Calculated properties

ordered Sn0.5Ge0.5Se2 (P2/m), freestanding sheet, layer number N = 1
functional: PBE+D3(BJ)
cleavage energy: 0.38 J/m²

In2GaP3 (I-4m2), point defect S_P (next to 4 In), substituted fraction x = 1/15
functional: DFT (PBEsol)
lattice constant a: 4.058 Å
lattice constant c: 17.30 Å
mean distance from the doped site to its 4 nearest neighbours: 2.607 Å
change in volume per atom: 0.960 %

bismuth tantalate (I41/amd), (110)-oriented surface, thickness t = 10.6 Å
functional: DFT (PBE)
ionization energy: 7.36 eV

germanium phosphide (C2/m), freestanding sheet, layer number N = 1
functional: PBE+D3(BJ)
mean distance to the nearest neighbour: 2.355 Å
height between the outermost atoms: 4.976 Å
lattice constant a: 3.635 Å
lattice constant b: 21.18 Å

A15 Mo3Al (Pm-3n), point defect Vac_Mo[0], 32-atom supercell
functional: DFT (PBE)
density of states within about 0.4 eV of the Fermi level: 0.554 states/eV per atom

ordered Sn0.875Ge0.125 (P-43m)
functional: DFT (PBE)
density of states within about 0.4 eV of the Fermi level: 0.113 states/eV per atom

Mn2SbPSe6 (R3), freestanding sheet, layer number N = 1
functional: MACE-MPA-0 (machine-learned potential)
remark: doubtful: it includes the strain energy of another functional's geometry
formation energy: -0.27 eV per atom

ZrSnSi2O8 (Cm)
functional: rigid-ion Morse (force field)
remark: doubtful: the cell and its end members may not have kept one structure
energy of mixing from ZrSi3O8 and ZrSn3O8 in the Fmm2 structure: -7.619 meV/atom